At the transition-state theory on r2SCAN+rVV10 level, HCOOH adsorbed on amorphous SiO2 with 4.1 OH per nm² (1.45 nm² cell, gas at 10 Pa) (remark: not checked against measurements; one patch of a glass that a learned potential made; the slab has a lower form) shows a log₁₀ of the equilibrium fractional surface coverage of the undissociated molecule at 250 °C, reactions excluded of -5.0. According to transition-state theory on r2SCAN+rVV10, tricarbonyl(trimethylenemethane)ruthenium adsorbed on a full inhibitor layer of 2,2,6,6-tetramethyl-3,5-heptanedione (enol) (bound by Hthd → C11H19O2* + ½ H2; 1.9 per nm²) on bare Ru(0001) (1.57 nm² cell, gas at 10 Pa) (remark: not checked against measurements; the adsorbed precursor has a lower state, perhaps behind a barrier; with estimated vibrations) has a log₁₀ of the equilibrium fractional surface coverage of the undissociated molecule at 250 °C, reactions excluded of -8.7.